First-principles data

crystal  system  functional  remark  0 K thermochemical threshold energy [eV]
electron-impact dissociative attachment of HfCl3(NCO) gas forming HfCl2(NCO) and Cl⁻  -  r2SCAN-D4//ωB97X-D3(BJ)  not checked against measurements  1.71
gas-phase ion-pair formation e⁻ + SiMe3(Me-amd) → SiMe3⁺ + Me-amd⁻ + e⁻  Me-amd: N,N'-dimethylacetamidinato  r2SCAN-D4//ωB97X-D3(BJ)  not checked against measurements  8.46
gas-phase dissociative electron attachment e⁻ + SiMe2(vinyl) → SiMe2 + C2H3⁻  -  CCSD(T)//ωB97X-D3(BJ)  not checked against measurements  2.41
the gas-phase dissociative electron attachment e⁻ + PCl2(NCO) → PCl2⁻ + NCO  -  B2GP-PLYP-D3(BJ)//ωB97X-D3(BJ)  not checked against measurements  2.11
gas-phase ion-pair formation e⁻ + Co(MeCp)2 → Co(MeCp)⁺ + MeCp⁻ + e⁻  -  PBE0-D3(BJ)//ωB97X-D3(BJ)  not checked against measurements  8.48
gas-phase dissociative ionization e⁻ + SiMe2F2 → SiMe2F + F⁺ + 2 e⁻  -  CCSD(T)//ωB97X-D3(BJ)  not checked against measurements  24.38
gas-phase electron-impact dissociative ionization e + YCl2Br → YClBr⁺ + Cl + 2e  -  CCSD(T)//ωB97X-D3(BJ)  not checked against measurements  11.93
gas-phase dissociative ionization e⁻ + SiCl2(NEt2) → SiCl(NEt2) + Cl⁺ + 2 e⁻  -  r2SCAN-D4//ωB97X-D3(BJ)  not checked against measurements  16.00
gas-phase electron-impact dissociative ionization e + NbFCl2 → NbFCl⁺ + Cl + 2e  -  r2SCAN-D4//ωB97X-D3(BJ)  not checked against measurements  12.63
electron-impact dissociative attachment of MoOBr2 gas forming MoBr2 and O⁻  -  PBE0-D3(BJ)//ωB97X-D3(BJ)  not checked against measurements  5.05
gas-phase dipolar dissociation e⁻ + TiCl(NH3) → TiCl⁻ + NH3⁺ + e⁻  -  CCSD(T)//ωB97X-D3(BJ)  not checked against measurements; a ground state's spin is unsure  9.93
the gas-phase dissociative ionization e⁻ + ZrF(OH) → ZrF + OH⁺ + 2 e⁻  -  r2SCAN-D4//ωB97X-D3(BJ)  not checked against measurements; a ground state's spin is unsure  18.55
the gas-phase dissociative ionization e⁻ + SbO(OH) → Sb(OH) + O⁺ + 2 e⁻  -  ωB97M-V//ωB97X-D3(BJ)  not checked against measurements  18.49
gas-phase dissociative electron attachment e⁻ + HfCp(NMe2) → HfCp + NMe2⁻  -  r2SCAN-D4//ωB97X-D3(BJ)  not checked against measurements  3.36
the gas-phase dissociative electron attachment e⁻ + MoHCl3 → MoHCl2 + Cl⁻  -  PBE0-D3(BJ)//ωB97X-D3(BJ)  not checked against measurements  0.36
gas-phase dissociative electron attachment e⁻ + c-C5F10 → C5F9 (SMILES F[C]1C(F)(F)C(F)(F)C(F)(F)C1(F)F) + F⁻  parent molecule: decafluorocyclopentane  r2SCAN-D4//ωB97X-D3(BJ)  not checked against measurements  1.32
gas-phase dissociative electron attachment e⁻ + GeMe(OH)3 → Ge(OH)3 + CH3⁻  -  CCSD(T)//ωB97X-D3(BJ)  not checked against measurements  3.51
neutral loss of OH on electron ionization of gaseous HfF2(OH) (products: HfF2⁺ + OH + 2 e⁻)  -  ωB97M-V//ωB97X-D3(BJ)  not checked against measurements  13.21
gas-phase ion-pair formation e⁻ + AlMe2(acac) → AlMe2⁺ + acac⁻ + e⁻  acac: acetylacetonato  r2SCAN-D4//ωB97X-D3(BJ)  not checked against measurements  9.34
gas-phase electron-impact dissociative ionization CF3NF2 + e⁻ → F⁺ + NF2CF2 + 2e⁻  parent molecule: pentafluoromethylamine  B2GP-PLYP-D3(BJ)//ωB97X-D3(BJ)  this method's mean absolute error is over its lab check's limit  22.64
gas-phase electron-impact dissociative ionization e + GaH2(NH2) → GaH(NH2)⁺ + H + 2e  -  PBE0-D3(BJ)//ωB97X-D3(BJ)  not checked against measurements  10.15
gas-phase dissociative ionization e⁻ + TiCl(OMe)2 → TiCl(OMe)⁺ + OCH3 + 2 e⁻  -  CCSD(T)//ωB97X-D3(BJ)  not checked against measurements  12.00
the gas-phase dissociative ionization e⁻ + SiCl2(OtBu) → SiCl2 + OtBu⁺ (rearranged) + 2 e⁻  -  B2GP-PLYP-D3(BJ)//ωB97X-D3(BJ)  not checked against measurements  9.04
the gas-phase dissociative ionization e⁻ + NH2OH → H2NO⁺ + H + 2 e⁻  parent molecule: hydroxylamine  B2GP-PLYP-D3(BJ)//ωB97X-D3(BJ)  this method's mean absolute error is over its lab check's limit  12.28